Calculated properties

compound & space group & theory & result \\
\hline
PdSSn & Pca2$_{1}$ & r²SCAN with spin–orbit coupling & SOC-induced valence-band spin splitting 51 meV; conduction-band spin splitting 18 meV \\
cubic double perovskite AgCs$_{2}$I$_{6}$Sb & - & r²SCAN with spin–orbit coupling & SOC-induced valence-band spin splitting 0.00 meV; valence-band spin-splitting coefficient α 0.00 eV Å; conduction-band spin splitting 0.00 meV; conduction band spin splitting parameter α$_{c}$ 0.00 eV Å \\
Bi$_{2}$O$_{4}$Zn & P4$_{2}$/mbc & r²SCAN with spin–orbit coupling & SOC-induced valence-band spin splitting 0.00 meV; valence-band spin-splitting coefficient α 0.00 eV Å; conduction-band spin splitting 0.00 meV; conduction band spin splitting parameter α$_{c}$ 0.00 eV Å \\
AuCsH$_{3}$K & P6$_{3}$/mmc & r²SCAN with spin–orbit coupling & SOC-induced valence-band spin splitting 0.00 meV; valence-band spin-splitting coefficient α 0.00 eV Å; conduction-band spin splitting 0.00 meV; conduction band spin splitting parameter α$_{c}$ 0.00 eV Å \\
C$_{6}$H$_{12}$MgO$_{14}$P$_{2}$ & P$\bar{1}$ & r²SCAN with spin–orbit coupling & SOC-induced valence-band spin splitting 0.00 meV; valence-band spin-splitting coefficient α 0.00 eV Å; conduction-band spin splitting 0.00 meV; conduction band spin splitting parameter α$_{c}$ 0.00 eV Å \\
Al$_{5}$N$_{3}$O$_{3}$ & Pmm2 & r²SCAN with spin–orbit coupling & SOC-induced valence-band spin splitting 0.00 meV; conduction-band spin splitting 0.00 meV \\
ZrSn2Cl8 & C2/m & r²SCAN with spin–orbit coupling & SOC-induced valence-band spin splitting 0.00 meV; valence-band spin-splitting coefficient α 0.00 eV Å; conduction-band spin splitting 0.00 meV; conduction band spin splitting parameter α$_{c}$ 0.00 eV Å \\
Cs3(NH3)4F3 & I-43d & r²SCAN with spin–orbit coupling & SOC-induced valence-band spin splitting 0.00 meV; conduction-band spin splitting 0.00 meV \\
LaRb$_{2}$S$_{4}$Y & P2/m & r²SCAN with spin–orbit coupling & SOC-induced valence-band spin splitting 0.00 meV; valence-band spin-splitting coefficient α 0.00 eV Å; conduction-band spin splitting 0.00 meV; conduction band spin splitting parameter α$_{c}$ 0.00 eV Å \\
Ra2ZnBi2 & Ibam & r²SCAN with spin–orbit coupling & SOC-induced valence-band spin splitting 0.00 meV; valence-band spin-splitting coefficient α 0.00 eV Å; conduction-band spin splitting 0.00 meV; conduction band spin splitting parameter α$_{c}$ 0.00 eV Å \\
Na2Pb3ZrS6 & C2/m & r²SCAN with spin–orbit coupling & SOC-induced valence-band spin splitting 0.00 meV; valence-band spin-splitting coefficient α 0.00 eV Å; conduction-band spin splitting 0.00 meV; conduction band spin splitting parameter α$_{c}$ 0.00 eV Å \\
NaSrP & P-62m & r²SCAN with spin–orbit coupling & SOC-induced valence-band spin splitting 0.00 meV; conduction-band spin splitting 0.00 meV \\
CaMg$_{3}$O$_{12}$Si$_{4}$ & C2 & r²SCAN with spin–orbit coupling & SOC-induced valence-band spin splitting 2 meV; conduction-band spin splitting 0.00 meV \\
C$_{28}$H$_{22}$N$_{4}$O$_{2}$ & P$\bar{1}$ & r²SCAN with spin–orbit coupling & SOC-induced valence-band spin splitting 0.00 meV; valence-band spin-splitting coefficient α 0.00 eV Å; conduction-band spin splitting 0.00 meV; conduction band spin splitting parameter α$_{c}$ 0.00 eV Å \\
Rb2Pt(CN)4 & Imma & r²SCAN with spin–orbit coupling & SOC-induced valence-band spin splitting 0.00 meV; valence-band spin-splitting coefficient α 0.00 eV Å; conduction-band spin splitting 0.00 meV; conduction band spin splitting parameter α$_{c}$ 0.00 eV Å \\
C$_{10}$H$_{8}$I$_{2}$N$_{2}$Zn & C2/c & r²SCAN with spin–orbit coupling & SOC-induced valence-band spin splitting 0.00 meV; valence-band spin-splitting coefficient α 0.00 eV Å; conduction-band spin splitting 0.00 meV; conduction band spin splitting parameter α$_{c}$ 0.00 eV Å \\